According to DFT (PBEsol), Cu substituting for Ni (site 1 of 2) in RuPtNi2Al4 (P4/mmm) (1 in 8) has a ΔE_sub of 0.81 eV. At the SOGGA level, substitutional potassium on the strontium site in Sr₂Ag₃AlSn₄ (C222) (site fraction 1/6) (remark: doubtful: it includes the strain energy of another functional's geometry) shows a ΔE_sub of 1.46 eV. According to MS-PBEl, Zr substituting for Ta in Ta2W2MoN5 (P-6m2) (1 in 8) (remark: doubtful: it includes the strain energy of another functional's geometry) has a ΔE_sub of -1.23 eV. According to MACE-MPA-0 (machine-learned potential), S substituting for N (site 2 of 2) in Ga6N2PAs3 (P1) (1 in 4) has a ΔE_sub of -1.28 eV. At the r2SCAN meta-GGA level, substitutional bismuth on the barium site in Ruddlesden-Popper Ba₂ZrO₄ (I4/mmm) (site fraction 1/10) shows a ΔE_sub of 5.54 eV. According to r2SCAN meta-GGA, Mn substituting for Ga (3-fold site) in FeGa3 (P42/mnm) (1 in 24) (remark: doubtful) has a ΔE_sub of 0.82 eV. According to r2SCAN meta-GGA, substitutional ruthenium on the zinc site in chalcopyrite ZnGeP₂ (I-42d) (site fraction 1/8) has a ΔE_sub of 1.26 eV. According to mBEEF, substitutional tungsten on the molybdenum site in TiV₂MoN₄ (P3m1) (site fraction 1/4) (remark: doubtful: it includes the strain energy of another functional's geometry) has a ΔE_sub of 0.20 eV. At the r2SCAN meta-GGA level, substitutional silicon on the aluminum site in B20 PdAl (site fraction 1/16) (remark: doubtful) shows a ΔE_sub of 0.59 eV. According to DFT (PBEsol), substitutional fluorine on the oxygen site in PbFCl-type EuOCl (site fraction 1/8) has a ΔE_sub of -2.26 eV. According to OFR2, substitutional nickel on the platinum site (9-fold site) in HfPtAl (P-62c) (site fraction 1/12) (remark: doubtful: it includes the strain energy of another functional's geometry) has a ΔE_sub of 1.14 eV. At the HSE06 hybrid DFT level, substitutional tin on the arsenic site in Sc₃As₂Se (C2/m) (site fraction 1/10) shows a ΔE_sub of 2.25 eV. According to N12, substitutional iodine on the selenium site in 1T-VSe₂ (site fraction 1/18) (remark: doubtful: it includes the strain energy of another functional's geometry) has a ΔE_sub of -0.10 eV. At the DFT (PBEsol) level, substitutional tellurium on the arsenic site (site 4 of 4) in AlB₃As₄ (R3m) (site fraction 1/16) shows a ΔE_sub of 1.76 eV. At the DFT (PBEsol) level, Na substituting for Mg in MgMoN2 (P63/mmc) (1 in 8) shows a ΔE_sub of 1.98 eV. According to DFT-LDA, substitutional zinc on the copper site in CoCuAl (F-43m) (site fraction 1/8) (remark: doubtful: it includes the strain energy of another functional's geometry) has a ΔE_sub of -0.01 eV. At the WC level, substitutional fluorine on the oxygen site (site 1 of 3) in Ba₅Co₅O₁₄ (P-3m1) (site fraction 1/14) (remark: doubtful: it includes the strain energy of another functional's geometry) shows a ΔE_sub of -1.76 eV. According to vdW-DF2, substitutional tin on the platinum site in A15 Cr₃Pt (site fraction 1/8) (remark: doubtful: it includes the strain energy of another functional's geometry) has a ΔE_sub of 1.39 eV. At the HSE06 hybrid DFT level, substitutional nickel on the selenium site in beta-GaSe (P6₃/mmc) (site fraction 1/16) (remark: doubtful: it includes the strain energy of another functional's geometry) shows a ΔE_sub of 3.17 eV. According to DFT (PBEsol), In substituting for Tl in Hf2TlC (P63/mmc) (1 in 8) has a ΔE_sub of -0.26 eV. According to optB88-vdW, substitutional aluminum on the gallium site (site 3 of 3) in Ca₂Cu₃ZnGa₄ (P-4m2) (site fraction 1/16) (remark: doubtful: it includes the strain energy of another functional's geometry) has a ΔE_sub of 0.16 eV. According to MS-PBEl, substitutional platinum on the cobalt site (site 1 of 3) in La₂Co₅B₄ (Fmmm) (site fraction 1/15) (remark: doubtful: it includes the strain energy of another functional's geometry) has a ΔE_sub of -0.76 eV. According to HSE06 hybrid DFT, substitutional platinum on the rhodium site in NbRhSi (Pnma) (site fraction 1/8) (remark: doubtful: it includes the strain energy of another functional's geometry) has a ΔE_sub of 0.16 eV. At the optB88-vdW level, substitutional potassium on the barium site in BaMgAu (P-6m2) (site fraction 1/8) (remark: doubtful: it includes the strain energy of another functional's geometry) shows a ΔE_sub of 0.79 eV. According to r²SCAN+rVV10, substitutional fluorine on the oxygen site (site 6 of 6) in Sr₂H₃B₅O₁₁ (C2) (site fraction 1/22) has a ΔE_sub of 3.66 eV. According to optPBE-vdW, substitutional copper on the nickel site (site 1 of 4) in ScMn₃Ni₈ (P3m1) (site fraction 1/24) (remark: doubtful: it includes the strain energy of another functional's geometry) has a ΔE_sub of 0.31 eV. According to DFT (PBEsol), N substituting for O (site 2 of 5) in LuScHfO5 (Cmc21) (1 in 20) has a ΔE_sub of 5.56 eV. At the DFT (PBEsol) level, substitutional phosphorus on the selenium site in a sheet of SnSe₂ (site fraction 1/24) shows a ΔE_sub of 1.94 eV. According to HSE06 hybrid DFT, substitutional manganese on the cobalt site in Ir₇Co (Fm-3m) (site fraction 1/4) has a ΔE_sub of -0.30 eV. According to MACE-MPA-0 (machine-learned potential), Nd substituting for La in LaCuO3 (Ama2) (1 in 6) has a ΔE_sub of 0.21 eV. At the HSE06 hybrid DFT level, Pt substituting for Ni (site 1 of 2) in FePdNi6 (P-6m2) (1 in 18) (remark: doubtful: it includes the strain energy of another functional's geometry) shows a ΔE_sub of -1.46 eV. At the rVV10 level, substitutional chromium on the tungsten site (site 1 of 2) in NbW₂MoS₈ (P1) (site fraction 1/6) shows a ΔE_sub of 0.57 eV.